compound, symmetry, system, theory, remark, result
amorphous WO3 with 4.1 OH per nm² (a model of tungsten's native oxide), -, "reaction O-[C4H13NSi]* + MoO2Cl2 → O-MoOCl2(O[C4H13NSi])* at a full inhibitor layer of bis(dimethylamino)dimethylsilane (bound by SiMe2(NMe2)2 + 2 H* → SiC4H13N* + C2H7N; 2.0 per nm²), less one molecule per cell,, 1.46 nm² cell, gas at 10 Pa", transition-state theory on optB88-vdW//r²SCAN+rVV10, not checked against measurements; one patch of a glass that a learned potential made; with estimated vibrations, log10 of the rate constant from the adsorbed state in s⁻¹ at 400 °C -0.7
the reaction Ni(Me-amd)* + H* → Ni* + HMe-amd* on Ni/Si-terminated NiSi(111), -, "HMe-amd: N,N'-dimethylacetamidine, Me-amd: N,N'-dimethylacetamidinate", RPBE//rev-vdW-DF2, "the saddle is only one stage's, and another may be higher; DFT didn't follow the whole path", activation energy relative to the separately adsorbed reactants 1.58 eV
the gas-phase dissociation GeBrI2 → GeBrI + I, -, -, B2GP-PLYP-D3(BJ)//ωB97X-D3(BJ), not checked against measurements, D_0 1.03 eV
Pd3Pb2As, Cmc21, "r2SCAN structure, axes c < b < a", r²SCAN with spin–orbit coupling, -, "specific Sharvin conductance, (001) plane 0.302 ×10¹⁵ S/m²; specific Sharvin conductance, (100) plane 0.261 ×10¹⁵ S/m²; specific Sharvin conductance, (010) plane 0.294 ×10¹⁵ S/m²; specific Sharvin conductance, (110) plane 0.299 ×10¹⁵ S/m²; specific Sharvin conductance, (101) plane 0.293 ×10¹⁵ S/m²; specific Sharvin conductance, (011) plane 0.308 ×10¹⁵ S/m²"
dissociative electron capture by gaseous TiCl₃(NH₃) to give TiCl₂(NH₃) + Cl⁻, -, -, B2GP-PLYP-D3(BJ)//ωB97X-D3(BJ), not checked against measurements, 0 K thermochemical threshold energy 0.99 eV
"Hf(NEt2)4 adsorbed on hydroxylated monoclinic HfO2(-111), with 2.3 terminal OH and 2.3 bridging OH per nm²", -, "coverage 0.57 per nm², intact", rev-vdW-DF2//r²SCAN+rVV10, "not checked against measurements; at best metastable, as a reacted form is lower in r2SCAN+rVV10", "electronic adsorption energy ΔE_ads, exothermic negative -1.23 eV"
cyclo-CH₂CH₂CH₂CH₂CH₂CH₂ adsorption structure on Ru(10-11), -, -, detailed balance with unit sticking on rev-vdW-DF2, this method missed its lab check on binding energies, log10(k_des/s⁻¹) at 200 °C 7.7; log10(k_des/s⁻¹) at 300 °C 9.0; log10(k_des/s⁻¹) at 400 °C 9.9
gas-phase reaction In(NCO)3 → In(NCO)2 + NCO, -, -, r²SCAN-D4//PBE0-D3(BJ), not checked against measurements, "bond dissociation enthalpy, ΔH_298 320.7 kJ/mol"